{"compound": "monoclinic HfO₂", "space_group": "P2₁/c", "system": "substitutional niobium on the hafnium site next to a missing oxygen atom, on O bonded to 3 Hf at 2.08 Å on average, magnetization 0 μB per cell at charge +3 and 1 μB per cell at charge +2", "method": "DD-r2SCAN", "remark": "the pair isn't bound at some charges; from an extrapolated curve; such barriers missed their lab check, and real ones can be far lower", "classical capture barrier from the configuration-coordinate curves (electron capture at charge +3) [eV]": 1.07}